Computed values

Task: estimate the GGA-PBE result for a (11-20)-oriented rhombohedral CdSnO3 surface (8.2 Å thick film).
Answer: ionisation energy 6.83 eV

Task: estimate the optB88-vdW result for Pt2Ni2SiGe3 [Pm].
Answer: D(E) averaged from about 0.4 eV below to about 0.4 eV above E_F 0.335 states/eV per atom

Q: What does CHGNet 0.3.0 (machine-learned potential) give for Al3GaN4 [Pm-3m]?
A: The average volume per atom is 8.8 Å³/atom.

Q: What does r²SCAN give for V_{C}^{0} in Zr2TaC [P6_3/mmc] (32-atom supercell)?
A: The average outward relaxation of the first-neighbor shell around the defect is 0.059 Å and the largest atomic shift in the host crystal is 0.112 Å.